Compound & System & Method & Remark & ¹¹⁵In ⟨abs(C_Q)⟩ (mean over 6 quenched cells) [MHz] & Mean absolute C_Q(¹¹⁵In), min. of 6 quenched samples [MHz] & Site-averaged absolute QCC (C_Q) of In-115, maximum among 6 quenched structures [MHz] & 1σ scatter of the mean absolute C_Q = e²qQ/h of ¹¹⁵In over 6 quenched samples [MHz] \\
\hline
amorphous In-Ga-Zn-O (In:Ga:Zn = 5:1:3) & in the absence of defects & r²SCAN & such values missed their lab check, which had only other elements; a learned potential made the glass & 197 & 178 & 207 & 11 \\